Computed values

Ca₃Sc₄O₉ [R3, No. 146]; DFT (r2SCAN) (remark: doubtful); direction-averaged hole mass m_h (harmonic mean): 1.354 m₀
Ta₂W₆NbCo [Amm2, No. 38]; r2SCAN+rVV10; near-Fermi-level density of states (DOS, window half-width ≈ 0.2 eV): 0.489 states/eV per atom; spin polarization around the Fermi energy: 10.46 %; maximum local spin moment: 1.790 Bohr magnetons
Pt₃Mg [I4/mmm, No. 139]; EAM (force field); bulk modulus B: 222 GPa
Zr4S2Se5Te [P3m1], +1.5% biaxial strain in the (0001) plane, other dimensions held; sX-LDA (remark: doubtful); near-Fermi-level density of states (DOS, window half-width ≈ 0.4 eV): 0.179 states/eV per atom
ordered Mg₀.₄Cd₀.₂Zn₀.₄Se [I4̄m2, No. 119]; SevenNet-0 (machine-learned potential) (remark: without LO-TO splitting); highest phonon wavenumber at q = 0 (without LO–TO splitting): 286 cm⁻¹
VAl2Fe [Cccm]; DFT (r2SCAN); near-Fermi-level density of states (DOS, window half-width ≈ 0.4 eV): 0.581 states/eV per atom; spin polarization around the Fermi energy: 15.22 %; maximum local spin moment: 2.603 Bohr magnetons
HfIr₂Cu [P4/mmm, No. 123]; DFT-PBEsol; Debye temperature derived from elastic moduli: 345.4 K
Ba₅Pt₂Sn [I4/mcm, No. 140]; DFT (r2SCAN); bulk modulus B: 29 GPa
VBAsO [P4/nmm]; SCAN; near-Fermi-level density of states (DOS, window half-width ≈ 0.2 eV): 0.309 states/eV per atom; spin polarization around the Fermi energy: 82.27 %; maximum local spin moment: 2.326 Bohr magnetons
V₃WTi₂C₆ [C2/m, No. 12], with the lattice vectors of Nb₃WTi₂C₆; TASK; near-Fermi-level density of states (DOS, window half-width ≈ 0.4 eV): 0.466 states/eV per atom
PbCd₄S₃Se₂ [I4mm, No. 107]; LAK (remark: doubtful: it includes the strain energy of another functional's geometry); ΔE_f: -0.69 eV atom⁻¹
Ti₄Co₂AgIn₄ [P2/m, No. 10], +2.4% (001) biaxial strain, out-of-plane dimension fixed; DFT-PBEsol (remark: doubtful: the average over energy may be far from the value at the Fermi level itself, and can even change the other way); near-Fermi-level density of states (DOS, window half-width ≈ 0.4 eV): 0.739 states/eV per atom